formula, symmetry, functional, real dielectric function ε1(633 nm), imaginary part of the dielectric function at 633 nm
AuCaSi, "P63/mmc, #194", DFT-r2SCAN, -7.4, 9.6
Zr2Se, C2/m, DFT-r2SCAN, -0.08, 16